Simulation summary

Formula & Case & Method & Remark & Core-level C 1s binding-energy shift (relative to C bonded to 3 H and O in gaseous Ta(OMe)5) [eV] \\
\hline
α-cristobalite SiO2(101) with 4.9 single silanols per nm² & C atom (bonded to 3 H and O; one of 5 alike) of intact adsorbed Ta(OMe)5, coverage 0.61 per nm² & HSE06 ΔSCF on r2SCAN+rVV10 geometries & not checked against measurements & -0.27 \\